{"compound": "Pt12 V1 Zr3", "space_group": "P4/mmm, tetragonal", "method": "r²SCAN", "mean Bader basin volume (Zr) [Å³]": 11.4, "mean Bader basin volume (V) [Å³]": 9.6, "mean Bader basin volume (Pt) [Å³]": 17.6}
{"compound": "Ge4 Ir4 La1 Sr1", "space_group": "P4/mmm, tetragonal", "method": "r²SCAN", "elastic constant (C11) [GPa]": 251, "elastic constant (C12) [GPa]": 95.1, "elastic constant (C13) [GPa]": 71.9, "elastic constant (C33) [GPa]": 158, "elastic constant (C44) [GPa]": 80.6, "elastic constant (C66) [GPa]": 106}
{"compound": "Co3 La3 Zn1", "space_group": "Cmcm, orthorhombic", "method": "r²SCAN", "volume [Å³/atom]": 21.6}
{"compound": "Co1 Na4 O4", "space_group": "P-1, triclinic", "method": "r²SCAN+U", "elastic constant (C24) [GPa]": 4.8, "elastic constant (C25) [GPa]": 6.5, "elastic constant (C26) [GPa]": 2.5, "elastic constant (C34) [GPa]": -9.8, "elastic constant (C35) [GPa]": 3.8, "elastic constant (C36) [GPa]": 1.6}
{"compound": "B4 Fe3 Ir2 Y2", "space_group": "Fmmm, orthorhombic", "method": "r²SCAN", "magnetic moment [μB/atom]": 0.00}
{"compound": "Ir2 Pd1 V2", "space_group": "P4/mbm, tetragonal", "method": "r²SCAN", "states at the Fermi level per eV per atom of its element (V 3d)": 1.20, "states at the Fermi level per eV per atom of its element (Ir 5d)": 0.31, "states at the Fermi level per eV per atom of its element (Pd 4d)": 0.44}
{"compound": "C24H24Cl2CuN8O10", "space_group": "P-1", "method": "r²SCAN+rVV10", "nearest neighbours (O–H) [Å]": 0.97, "nearest neighbours (C–H) [Å]": 1.07, "nearest neighbours (C–N) [Å]": 1.33, "nearest neighbours (O–Cl) [Å]": 1.44, "nearest neighbours (Cu–N) [Å]": 1.98}
{"compound": "C5H10Br2O2", "space_group": "P21/c", "method": "HSE06", "calculated least direct gap [eV]": 6.27, "calculated band gap with spin-orbit coupling [eV]": 6.18}